crystal; symmetry; method; result
tetragonal LaRh2Cu4; I4/mmm; r2SCAN; D(E) averaged from about 0.4 eV below to about 0.4 eV above E_F 0.728 states/eV per atom
tetragonal CeCd3; I4/mmm; PBEsol+SOC; net spin moment 0.2 μB/atom